Simulation summary

TM gives orthorhombic SnLa (Cmcm) a DOS within ~0.2 eV of E_F of 0.769 states/eV per atom and a mean Fermi speed of 3.332 10⁵ m/s.

DFT (LDA) gives the tetragonal BiIn2Ti5 (100) surface (I4/mmm) (d_slab = 6.3 Å) a DOS within ~0.2 eV of E_F of 1.369 states/eV per atom.

HISS gives the (100) surface of MoNi8 (I4/mmm) (7.4 Å film) a DOS within ~0.2 eV of E_F of 0.260 states/eV per atom, a DOS spin polarization near E_F of -9.12 % and a maximum spin magnetic moment on a single atom of 0.855 μ_B.

HISS gives tetragonal MnTaTi (I4mm) a DOS within ~0.2 eV of E_F of 0.606 states/eV per atom and a mean Fermi speed of 3.823 10⁵ m/s.

WC gives the MnP-type platinum silicide (110) surface (d_slab = 7.6 Å) a DOS within ~0.2 eV of E_F of 0.344 states/eV per atom.

DFT-PBEsol gives the orthorhombic Au5PdCa6 (010) surface (Cmmm) (d_slab = 15.1 Å) a DOS within ~0.2 eV of E_F of 0.628 states/eV per atom.

hybrid DFT (HSE06) gives the (010) surface of Ta3Nb2Fe (Cmmm) (13.5 Å film) a DOS within ~0.2 eV of E_F of 0.973 states/eV per atom, a DOS spin polarization near E_F of -1.19 % and a maximum spin magnetic moment on a single atom of 2.970 μ_B.

DFT (r2SCAN) predicts that rhombohedral BiLa2Te (R-3m) has a DOS within ~0.2 eV of E_F of 0.481 states/eV per atom and a mean Fermi speed of 5.581 10⁵ m/s.